Computed values

Crystal; Symmetry; Functional; Result
orthorhombic AgMg₃La; Pnma; r²SCAN; states at the Fermi level 0.67 per eV per atom
triclinic AlAg₂AsS₄; P1; r²SCAN; "bulk over shear modulus 2.50; longitudinal sound speed 3.19 km/s; transverse sound speed 1.63 km/s; mean sound speed 1.82 km/s; Debye temperature 192 K; minimum lattice thermal conductivity 0.45 W/(m K)"
hexagonal Zn₃Ca₄F₁₄; P6̄2m; r²SCAN; "mean Bader charge (Ca) 1.71 e; mean Bader charge (Zn) 1.52 e; mean Bader charge (F) -0.81 e"
monoclinic lithium europium tetraphosphate; C2/c; r²SCAN; theoretical band gap 0.78 eV
NiCuZnAl; P4mm; r²SCAN; "plasma frequency 7.55 eV; rms Fermi velocity 9.07 ×10⁵ m/s; resistivity times mean free path 7.96 ×10⁻¹⁶ Ω m²; lowest plasma frequency 7.53 eV; highest plasma frequency 7.61 eV; resistivity times mean free path along best axis 7.84 ×10⁻¹⁶ Ω m²"
wolframite-type ReMnO₄; -; r2SCAN+U; net moment 0.00 μB per atom
orthorhombic ordered Zr₀.₈Ti₀.₂; Ibam; r²SCAN; "states at the Fermi level per eV per atom of its element (Zr 4d) 0.90; states at the Fermi level per eV per atom of its element (Ti 3d) 0.98"
cubic Zn₇Ni; Fm3̄m; r²SCAN; states at the Fermi level 0.21 per eV per atom